Simulation summary

RhRu₅Ta₆, (100)-cut slab, t_film ≈ 12 Å, surface ∥ parent {110}_tet, Fe replacing the outermost Ru by PBEsol → mean distance to the nearest neighbour 2.557 Å, height between the outermost atoms 10.36 Å, distance from a replaced site to the nearest atom of the rest of the film 2.407 Å